{"compound": "zinc-blende GeSi", "space_group": "F-43m", "system": "O on Ge's site, ordered model, neutral, O relaxed off the site, like an interstitial beside a vacancy, 1e20 defects/cm³, 300 K, relaxation-time approximation", "method": "r²SCAN + T-matrix and Boltzmann transport", "remark": "this method missed its lab check; the real, disordered material conducts heat much less well", "phonon frequency (below which 50% of the heat is carried) [THz]": 1.2, "phonon mean free path (below which 50% of the heat is carried) [nm]": 640}
{"compound": "SiGe (space group F-43m) doped with P to 1.5×10²¹ cm⁻³ (6.25% substitution of Si)", "system": "ordered alloy, periodic array of neutral dopants, at the undoped r2SCAN lattice, no spin-orbit coupling", "method": "LAK on r²SCAN geometries", "remark": "not checked against measurements", "number of free electrons per dopant": 1}
{"compound": "oxygen vacancy (V_O) close to the interface between amorphous Al2O3 and amorphous InGaZnO4", "system": "0.4 Å into the amorphous Al2O3 from interface 2, total charge +1, reaction: H in the O vacancy → the vacancy + H on a nearby anion", "method": "HSE", "remark": "one path at one site in one model; not checked against measurements", "forward barrier [eV]": 1.53}
{"compound": "Al/Zr-terminated D023 Al3Zr(001) with a flat, clean surface", "system": "cut with its top layer 2.16 Å above the next (Al) layer, primitive surface cell", "method": "PBEsol + Boltzmann transport", "remark": "the same calculation in r2SCAN missed its lab check on pure metals", "diffuseness 1 - p of electron scattering (share of drift momentum lost, 0 if specular)": 0.054, "added resistivity times thickness per surface of a thick film [μΩ cm nm]": 1.31, "diffuseness 1 - p of electron scattering (share of drift momentum lost, 0 if specular) (before relaxation)": 0.057, "added resistivity times thickness per surface of a thick film (if it were fully diffuse) [μΩ cm nm]": 24.36}
{"compound": "a 4-atom Ag cluster on bare β-Si3N4(0001)", "system": "lowest form found, unreacted with the surface", "method": "GGA-PBEsol", "remark": "the same calculation in r2SCAN+rVV10 missed its lab check; the surface is metastable, as it has a lower form", "binding energy per atom against isolated adatoms (positive if bound) [eV]": 0.22, "energy to detach one atom as an isolated adatom [eV]": 0.39, "energy per atom relative to the bulk metal [eV]": 0.45, "binding energy per atom against free atoms (positive if bound) [eV]": 2.64, "energy to split into adsorbed clusters of 2 and 2 atoms [eV]": 0.27}
{"compound": "polar orthorhombic HfO2 (space group 29) with a cation-site Zr fraction of 25%", "system": "stress-free, one quasi-random Hf24Zr8O64 cell, uniform polarization reversal with the polar and spacer layers swapping roles", "method": "r²SCAN+rVV10", "remark": "not checked against measurements; another path to the same state is lower", "switching barrier [meV per formula unit]": 95.2}
{"compound": "surface reaction CH3C(ads) + O(ads) → CH2C(ads) + OH(ads) on W(110)", "method": "rev-vdW-DF2", "remark": "not checked against measurements", "reaction energy (each species adsorbed separately) [eV]": 1.21}
{"compound": "Σ9 (5 5 11)/(1 1 13)[1-10] asymmetric tilt grain boundary in diamond-cubic Si", "method": "r²SCAN", "remark": "not checked against measurements; a lower structure may exist", "grain boundary energy [J/m²]": 0.862, "excess volume per area [Å]": 0.23}
{"compound": "proton bound to O at the 180° domain wall on (100) in tetragonal BaTiO3", "system": "with a and b clamped to SrTiO3, charge +1, defect at (0.5, 0, 0.5) of the non-polar parent's cell, one defect per 65 Å² of wall, wall moving held flat", "method": "PBEsol on r²SCAN+rVV10 geometries", "remark": "not checked against measurements; the path didn't fully converge; uncorrected for its images' field, which can attract the wall", "barrier for the wall to step through the defect (easier direction) [eV]": 0.402, "barrier for the wall to step through the defect (harder direction) [eV]": 0.402, "highest overall climb for the wall to pass the defect (easier direction) [eV]": 0.402, "highest overall climb for the wall to pass the defect (harder direction) [eV]": 0.402}
{"compound": "H2 adsorbed on Si-terminated CoSi2(111) precovered with 13.5 Si per nm²", "system": "1.12 nm² cell", "method": "optB88-vdW//rev-vdW-DF2", "remark": "the same calculation in rev-vdW-DF2 missed its lab check on clean surfaces", "adsorption energy (negative if bound) [eV]": -0.09, "change in adsorption energy from the clean surface (positive if weaker) [eV]": -0.03}
{"compound": "amorphous InGaZnO4", "system": "Zn atom (bonded to 4 O and 1 H; to 4 O without the defect; 1.74 Å from the defect) at interstitial H (charge -1; as H on metal; nearest metals Zn at 1.6 Å, Zn at 1.7 Å, Ga at 2.5 Å, Ga at 2.8 Å and In at 3.5 Å)", "method": "r²SCAN", "remark": "such values missed their lab check; a learned potential made the glass; usually not the lowest form at this charge; includes a lasting rearrangement of the glass", "quadrupole coupling C_Q of ⁶⁷Zn [MHz]": 27.0, "field-gradient asymmetry η": 0.64}
{"compound": "reaction Ir(EtCp)(cod)(g) + 9/4 CH3OH(g) → Ir(s) + 15/2 C2H4(g) + 9/4 CO(g)", "system": "cod: 1,5-cyclooctadiene", "method": "optB88-vdW//rev-vdW-DF2", "remark": "this method missed its lab check, putting depositions too far uphill", "electronic reaction energy [eV]": 5.33, "reaction free energy with each gas at 1 bar (200 °C) [eV]": -0.68, "reaction free energy with each gas at 1 bar (300 °C) [eV]": -1.79, "reaction free energy with each gas at 1 bar (400 °C) [eV]": -2.89}
{"compound": "hcp Hf twin boundary with twin plane (21-33)", "method": "PBEsol + Landauer transport", "remark": "the same calculation in r2SCAN missed its lab check", "specific resistance [fΩ m²]": 2.18, "mean electron reflection probability [%]": 54.1, "Landauer conductance per area [×10¹⁵ S/m²]": 0.2479}
{"compound": "the aqueous cleavage of the Si-O bond of Si(OSiH3)2(CH3)-OSiH3 (a cluster model of a low-k organosilicate) by water (helped by H3PO4)", "system": "3 further explicit waters, etchant at 1 mol/L, associative path", "method": "r²SCAN-D4/SMD//B3LYP-D4", "remark": "this method missed its lab check; the change with temperature is unreliable", "log10 of the Eyring rate per bond in s⁻¹ (80 °C, 1 mol/L of etchant)": -4.3, "log10 of the Eyring rate per bond in s⁻¹ (160 °C, 1 mol/L of etchant)": -3.1}
{"compound": "hydrogen interstitial (H_i) in amorphous In2O3", "system": "180-atom sample no. 5", "method": "HSE06 (relaxed in HSE06)", "remark": "a learned potential made the glass; the activation energy is too high, to judge by measurements", "long-range migration barrier from the deepest site (charge +1) [eV]": 1.37}
{"compound": "amorphous mixed oxide of indium, gallium and zinc in the atomic proportions 3:2:1", "system": "In atom (bonded to 6 O; 3.69 Å from the defect) at an O vacancy holding two H (charge +2; as one H on metal and a hydroxyl; the missing O was bonded to 2 In and 1 Zn; nearest metals In at 1.9 Å, Zn at 2.3 Å, In at 2.6 Å, Ga at 2.9 Å and Ga at 3.3 Å)", "method": "r²SCAN", "remark": "not checked against measurements; a learned potential made the glass; without the cell's charged background, about 0.2 eV higher per unit of positive charge; with the core hole its sign may differ", "initial-state In 1s binding-energy shift (relative to its element's mean in the defect-free film) [eV]": 0.20, "initial-state In 1s binding-energy shift (relative to the same atom without the defect) [eV]": -0.05}